First-principles data

HfO2 in P42/nmc by revPBE (remark: doubtful: it includes the strain energy of another functional's geometry) => relative energy E_rel (reference: P21/c structure) 61.21 meV/atom
tetragonal WO3 in P4/ncc by TPSS (remark: doubtful: it includes the strain energy of another functional's geometry) => relative energy E_rel (reference: P21/c structure) 3.85 meV/atom
ZrSe2 in I41/amd by MACE-MPA-0 (machine-learned potential) => relative energy E_rel (reference: P21/c structure) 25.57 meV/atom
cubic ZrO2 in Fm-3m by SevenNet-0 (machine-learned potential) => relative energy E_rel (reference: P21/c structure) 66.21 meV/atom
ZrS2 in I41/amd by PET-OMat-S (machine-learned potential) (remark: doubtful: it includes the strain energy of another functional's geometry) => relative energy E_rel (reference: P21/c structure) 34.92 meV/atom
VNbO4 in I-4m2 by PET-OMat-S (machine-learned potential) => relative energy E_rel (reference: P21/c structure) 10.95 meV/atom
trigonal Se by r²SCAN (remark: doubtful: it includes the strain energy of another functional's geometry) => relative energy E_rel (reference: P21/c structure) -0.38 meV/atom
HfZrO4 in I41/a by LDA (VWN) (remark: doubtful: it includes the strain energy of another functional's geometry) => relative energy E_rel (reference: P21/c structure) -60.29 meV/atom